Ba3O9Ti2Zr [No. 25] was studied in PBE (remark: doubtful), where its hole mass (harmonic mean over directions) equals 1.250 m_e.
cubic strontium hafnate was studied in WC, where its energy of formation equals -3.55 eV per atom. In experiments on SrHfO3 (Pnma), the formation enthalpy is -426.26 kcal/mol (298 K).
A sheet of WTe2 (-0.5% biaxial strain in its plane) was studied in optB86b-vdW, where its energy relative to the unstrained cell equals 0.663 meV/atom and its mean in-plane stress, positive in tension equals -0.563 N/m.
Zr2Ti2CoPt [C2/m] (-2% biaxial strain in the (100) plane) was studied in PET-OMat-S (machine-learned potential), where its volume equals 16.8 Å³ per atom.